Formula, Case, Functional, Remark, Core-level shift (CLS) of Hf 4f from its mean binding energy inside the pristine (defect-free) amorphous HfO₂ [eV]
HfO₂/SiO₂ (IL)/Si(110), Hf atom (bonded to 6 O at 1.94 to 2.20 Å; 2.8 Å from the defect's centre; 3.1 Å into the amorphous HfO2 from the SiO2/HfO2 interface nearest the channel's lower face) at interstitial H (charge +1; 1.0 Å into the amorphous HfO2 from the SiO2/HfO2 interface nearest the channel's lower face) in a stack, r2SCAN ΔSCF on HSE06 geometries, atoms' shifts narrowly missed their lab check; one small model of the interface; a final state kept from drawing electrons into an empty level; the frozen core made Hf's shifts 21% too large in test molecules, 0.57